Simulation summary

HfNiAl (space group Pnma, orthorhombic); DFT (r2SCAN); formation energy -0.62 eV per atom
Gd₂Mg₃Al (space group R-3m, rhombohedral); DFT (r2SCAN); formation energy -0.20 eV per atom
RbLa₃O₅ (space group P6₃mc, hexagonal); DFT (r2SCAN); formation energy -3.25 eV per atom
K2Cu2NiO4 (space group C2/m); DFT (r2SCAN); formation energy -1.10 eV per atom